First-principles data

O_i in a-Ga2O3 (site whose q = 0 relaxed structure is a peroxide, Ga–O distances 1.92 and 2.08 Å to one O and 1.89 and 2.10 Å to its partner, n-type limit with EF at the CBM, ½O2 reservoir) was studied in HSE06 (relaxed in HSE06) (remark: a learned potential made the glass; not checked against measurements, and a related check on crystals missed; one site in one model; includes a lasting rearrangement of the glass), where its defect formation energy, q = -2 equals -2.05 eV.

Mo(NH)(CO)4 on Mo/N-terminated β-Mo2N(001) was studied in RPBE//rev-vdW-DF2 (remark: the same calculation in rev-vdW-DF2 missed its lab check; some starts fell apart, so it may be short-lived), where its formation energy w.r.t. Mo(s) + CH4(g) + H2O(g) + NH3(g) + H2(g) equals 6.78 eV.

F on O's site in amorphous InGaZnO4 (cooled at 270 K/ps) (at an O site originally bonded to Ga at 1.88 Å, Ga at 1.91 Å, Zn at 2.09 Å, In at 2.28 Å, Fermi level at the conduction band minimum, against ½F2 and ½O2) was studied in HISS (remark: a learned potential made the glass; not checked against measurements; one site in one model; may include the glass's own relaxation; the ion has left its site, so it's more like an interstitial near a neutral vacancy; includes a lasting rearrangement of the glass), where its defect formation energy, q = -1 equals 0.48 eV.

Within DFT-r2SCAN, F on O's site in amorphous In-Ga-Zn oxide (In:Ga:Zn = 3:2:1) (at an O site originally bonded to Ga at 1.86 Å, Ga at 1.95 Å, In at 2.15 Å, Fermi level at the conduction band minimum, against ½F2 and ½O2) (remark: a learned potential made the glass; not checked against measurements; one site in one model) is found to have a defect formation energy, q = -1 of 1.07 eV.